rutile GeO2 in P42/mnm, As on Ge's site next to interstitial H, charge +1, spin 1/2, about C1 symmetry, nucleus: O with 2 Ge at 1.86 to 1.93 Å and 1 As at 1.91 Å, 1.91 Å from the atom with the most spin
functional: HSE06
remark: this charge is never the stable one
isotropic ¹⁷O hyperfine coupling a: -98.0 MHz
axial ¹⁷O hyperfine coupling b (A∥ = a + 2b): -18.2 MHz
quadrupole coupling eQVzz/h of ¹⁷O: 8.40 MHz
field-gradient asymmetry η: 0.12
net spin on the atom (in its Voronoi cell): 0.109 electrons
net s spin on the atom (in its PAW sphere): 0.011 electrons

a single Sn adatom at an A step (with a square microfacet) of Zn(0001)
functional: transition-state theory on RPBE with r²SCAN+rVV10's prefactor
remark: the same calculation in r2SCAN+rVV10 missed its lab check on barriers; only a scale, as the barrier is under 3 kT
rate per path of descending the step by a hop (100 °C): 1.4e+11 s⁻¹
rate per path of descending the step by a hop (250 °C): 3e+11 s⁻¹
rate per path of descending the step by a hop (400 °C): 4.6e+11 s⁻¹

TiCl$_{4}$* → TiCl$_{3}$* + Cl* step on Al-terminated Al$_{3}$Ti(110) at a CH$_{3}$ precoverage of 7.1 nm⁻², lateral cell area: 1.4 nm²
functional: r²SCAN+rVV10//rev-vdW-DF2
remark: the same calculation in rev-vdW-DF2 missed its lab check on clean surfaces' barriers; the layer has a lower arrangement that the search missed; the surface itself rearranges; the layer rearranges into a higher form than its reference, and a lower one may exist; the search may have missed a lower arrangement of the layer; the layer is metastable; getting through the layer probably has a higher barrier; only an estimate, as no saddle converged
activation barrier from the adsorbed reactant: 0.11 eV
energy of the transition state relative to the gas-phase reactant: -0.25 eV

bare Co(0001), N atom (bonded to 2 C) of intact adsorbed 1,2,4-triazole, coverage 1.19 per nm²
functional: RPBE ΔSCF on r²SCAN+rVV10 geometries
remark: its lab check passed, but had no case like this; a charge-transfer final state, so the main line may lie higher
core-level N 1s binding energy (from the Fermi level, calibrated to one measured line): 399.05 eV

subsurface interstitial O under the Al-terminated γ-TiAl(110) surface, indices of the four-atom cell, the most weakly bound atom of an adsorbed layer of 10.2 O atoms/nm² (7 per cell), with the others left on the surface, most stable site 2.15 to 5 Å deep
functional: BEEF-vdW on rescaled rev-vdW-DF2 geometries
remark: the same calculation in rev-vdW-DF2 missed its lab check on pure metals
energy relative to O on the surface: 0.80 eV

reaction intermediate of Al–Sb bond hydrolysis by water in AlCl2(H2O)-SbH2, a molecular cluster representing AlSb, in aqueous solution, 3 further explicit waters, in pure water, hydrolysis; at this point: with the bond broken and no new group other than water on the metal
functional: ωB97M-V/SMD//B3LYP-D4
intrinsic atomic orbital charge on the central Al: 1.21 e
intrinsic atomic orbital charge on the leaving Sb: -0.46 e

amorphous Ga-Zn mixed oxide with a molar Ga-to-Zn ratio of 2:1, Ga atom (bonded to 5 O; 3.29 Å from the defect) at interstitial H (charge -1; as a hydroxyl; nearest metals Ga at 2.5 Å, Ga at 2.7 Å, Ga at 3.1 Å, Ga at 3.3 Å and Ga at 3.3 Å)
functional: HSE06 on r²SCAN geometries
remark: such values missed their lab check; a learned potential made the glass; metals trap two of the electrons; includes a lasting rearrangement of the glass
quadrupole coupling C_Q of ⁷¹Ga: -12.2 MHz

Ir(CH2CHCHCH2)Cp adsorbed on Ir(111) precovered with 1.9 (Cp) per nm², 1.61 nm² cell
functional: rev-vdW-DF2
remark: the layer has a lower arrangement that the search missed
net Bader charge on the adsorbate: -0.03 e
work function change on adsorption: 0.03 eV
highest harmonic wavenumber of the adsorbate: 3158 cm-1

amorphous In-Ga oxide (In:Ga = 2:1), O atom (of those within 4 Å) whose 1s level changes most at an O vacancy (charge 0)
functional: LAK with a full core hole on r²SCAN geometries
remark: such values missed their lab check; a learned potential made the glass; some sites may ionize in a larger cell; some sites aren't minima in HSE06; some sites include a lasting rearrangement of the glass
shift of the onset of the O K-edge absorption (relative to the same atom without the defect, mean over the 8 sites where it's bonded to 3 In and 1 Ga): -0.35 eV
shift of the onset of the O K-edge absorption (relative to the same atom without the defect, mean over the 3 sites where it's bonded to 4 In): -0.30 eV
shift of the onset of the O K-edge absorption (relative to the same atom without the defect, mean over the 5 sites where it's bonded to 1 In and 2 Ga): 0.16 eV
shift of the centroid of the O K-edge absorption (relative to the same atom without the defect, mean over 29 sites): -0.08 eV
shift of the centroid of the O K-edge absorption (relative to the same atom without the defect, lowest of 29 sites): -0.33 eV
shift of the centroid of the O K-edge absorption (relative to the same atom without the defect, highest of 29 sites): 0.19 eV

monoclinic Ga$_{2}$O$_{3}$, Li$_\text{Ga}$–S$_\text{O}$, charge +1, spin 1/2, on the Ga site with 4 O at a mean 1.84 Å and the O site with 3 Ga at a mean 1.91 Å, about C1 symmetry, nucleus: Ga with 5 O at 1.93 to 2.07 Å and 1 S at 2.38 Å, 2.38 Å from the atom with the most spin
functional: HSE06
remark: this charge is never the stable one; the sign means little, as η is near 1
quadrupole coupling eQVzz/h of ⁶⁹Ga: 8.78 MHz
field-gradient asymmetry η: 0.97

the reaction TaCp2* + H* → Ta(Cp)* + CpH* on N-terminated ε-TaN(10-11)
functional: rev-vdW-DF2
remark: this method missed its lab check; the barrier may be far too high, as the path may not begin at the reactant's lowest pose
activation barrier from the separately adsorbed reactants: 3.30 eV

a-InGaZnO (In:Ga:Zn = 2:3:1), In atom (bonded to 5 O; to 6 O without the defect; 3.06 Å from the defect) at interstitial H (charge -1; as a hydroxyl; nearest metals In at 2.6 Å, Ga at 2.8 Å, In at 2.9 Å, Ga at 3.0 Å and In at 3.1 Å)
functional: HSE06 on r²SCAN geometries
remark: such values missed their lab check, which had only other elements; a learned potential made the glass; metals trap two of the electrons, and in HSE06 such forms are almost never as stable as charge +1; includes a lasting rearrangement of the glass
quadrupole coupling C_Q of ¹¹⁵In: 253 MHz

gas-phase dissociative ionization e⁻ + YPhCl2 → YCl2⁺ + Ph + 2 e⁻
functional: B2GP-PLYP-D3(BJ)//ωB97X-D3(BJ)
remark: not checked against measurements
thermochemical threshold energy at 0 K: 10.09 eV

Nb in Im-3m, free-standing 0.7 nm thick (110) film, 3 atomic layers, with 6.4 O atoms/nm² adsorbed in an ordered layer on the top face, 300 K, current along [001]
functional: PBEsol on rescaled r²SCAN geometries
remark: not checked against measurements
ballistic conductance per width (Fermi level shifted by -0.2 eV): 10.8 G₀/nm
ballistic conductance per width (Fermi level shifted by -0.1 eV): 11.8 G₀/nm
ballistic conductance per width (Fermi level shifted by +0.1 eV): 11.1 G₀/nm
ballistic conductance per width (Fermi level shifted by +0.2 eV): 10.3 G₀/nm

model 4 of the polar SiO$_{2}$/4H-SiC interfaces, C atom (bonded to 1 F at 1.39 Å and 3 C at 1.55 to 1.64 Å; bonded to the added F; 1.0 Å into the 4H-SiC from the interface at the Si face (0001) of 4H-SiC) at a regular C-C bond with added 2 F (charge 0; 0.4 Å into the 4H-SiC from the interface at the Si face (0001) of 4H-SiC) in a stack
functional: HSE06 ΔSCF
remark: atoms' shifts narrowly missed their lab check; one small model of the interface; a bond of the stack has broken; the named bond stays whole, and another breaks
core-level C 1s binding-energy shift (relative to the mean line inside the 4H-SiC without the defect): 4.65 eV

Q³ α-cristobalite SiO$_{2}$(101) surface (4.9 SiOH nm⁻²), band of the bend of OH bonded to Si (mixed with the bend of OH bonded to Ge; the higher in wavenumber of 2 such; one mode per cell) at the reacting site before the step Ge-O-H* + HfCl4 → Ge-O-HfCl3* + HCl (earlier: GeCl4 binds at O-H and loses Cl as HCl, then H2O replaces the grafted group's Cl with OH, releasing HCl (three times)), A$_{cell}$ = 1.6 nm²
functional: r²SCAN+rVV10
remark: not checked against measurements
infrared intensity (per cell, field normal to the surface): 21 km/mol